Calculated properties

HSE06 ΔSCF on r²SCAN geometries run on InGaZnO4 with an amorphous structure, O atom (neighbours Ga at 1.86 Å (which has 4 O), Ga at 1.87 Å (4 O), Ga at 2.05 Å (5 O), Zn at 2.17 Å (4 O)), non-defective cell, melt-quench realization 7 (remark: not checked against measurements; a learned potential made the glass) finished: ΔEB(O 1s) with respect to the pristine-film O average = 0.76 eV